SiO₂(101) (α-cristobalite, 4.9 single silanols/nm²), reaction Zn-O-H* + Zr(NMe2)4 → Zn-O-Zr(NMe2)3* + HNMe2 (next cycle's ligand exchange; following O-H* + ZnMe2 → O-ZnMe* + CH4 and then O-ZnMe* + H2O → O-Zn(OH)* + CH4; the grafted Zn is bonded to one O and one OH of the surface), 1.63 nm² cell
functional: r2SCAN+rVV10
final length of the Zr-O bond formed in the reaction: 1.90 angstrom

zinc-blende SZn in F4̄3m, silver at the zinc position, net spin 2 μB at charge +1 and 1 μB at charge 0
functional: r²SCAN
remark: one charge would lose its carrier to a band; depends on the cell's size
mass-weighted displacement ΔQ between charge states +1 and 0: 1.48 amu^½ Å
maximum displacement of any atom between the q = +1 and q = 0 geometries: 0.06 angstrom

thermal atomic layer deposition of Rh on Rh(100) from Rh(acac)(CO)₂ and O₂, with the metal precursor dosed first, doses: 10 Pa for 2 s then 100 Pa for 10 s, with 5 s purges, acac: acetylacetonate
functional: a mean-field microkinetic model on optB88-vdW//rev-vdW-DF2 (worse than guessing on published processes)
remark: this model missed its lab check; the model has no sink for the precursor's carbon, so any that stays limits growth; saturation is unsure, as dense layers rebuild the surface; no growth of Rh, with solid RhO2 favoured; that may be false, as this functional puts deposition too far uphill
net areal density of Rh atoms added per cycle at 100 °C: 0.00 atoms/nm²

the reaction CH3OH* → CH3O* + H* on Ru(10-15) precovered with 1.8 PhEt per nm², 1.69 nm² cell, PhEt: ethylbenzene
functional: optB88-vdW//rev-vdW-DF2
remark: the same calculation in rev-vdW-DF2 missed its lab check on clean surfaces' barriers
forward activation barrier from the adsorbed reactant: 0.39 eV
Ea of the reverse step, with the products adsorbed apart as the reference: 1.47 eV